We ran HSE06-D3(BJ)//r²SCAN+rVV10 with a ωB97M-V cluster correction on the etch step (*O)2SiCl2 + HCl(g) → (*O)SiCl3 + *OH (HCl breaking the Si-O back bond; once the site has reacted with 1 HCl) on α-cristobalite SiO2(101) surface with 4.9 single silanols/nm² (lateral cell size: 1.63 nm²) (remark: not checked against measurements) and found that its adsorption energy before reaction (negative if bound) is -0.43 eV and its reaction energy (from the separated reactants to the product) is 0.73 eV.
When the etch step (*Ge)2GeF2 + H2O(g) → (*Ge)GeF2(OH) + *GeH (H2O breaking the Ge-Ge back bond; once the site has reacted with 1 HF) on Ge(111) surface with each topmost Ge atom bonded to one H atom (lateral cell size: 1.25 nm²) is calculated with HSE06-D3(BJ)//r²SCAN+rVV10 (remark: not checked against measurements), the adsorption energy before reaction (negative if bound) is -0.30 eV and the reaction energy (from the separated reactants to the product) is 0.29 eV.
We ran rev-vdW-DF2//r²SCAN+rVV10 on the reaction H2S(g) → SH* + H* (dissociative adsorption) at neighbouring atoms of two dimers in one row (bare Si and bare Si) on otherwise H-covered Si(001)-2×1 (2.36 nm² cell) (remark: not checked against measurements) and found that its adsorption energy before reaction (negative if bound) is -0.24 eV and its reaction energy (from the separated reactants to the product) is -2.80 eV.
When the etch step HBr(g) → Br (on 1 Hf) + H (on 1 O), with the surface's Hf-F and Hf-F formed, and O-Hf and Hf-F parted (HBr splitting its H-Br bond, starting over Hf and O) on fluorinated monoclinic HfO2(-111), with 18.3 F per nm² (1.31 nm² cell) is calculated with ωB97M-V//r²SCAN+rVV10 (remark: not checked against measurements; the surface is metastable, as it has a lower form), the adsorption energy before reaction (negative if bound) is -0.37 eV and the reaction energy (from the separated reactants to the product) is 0.62 eV.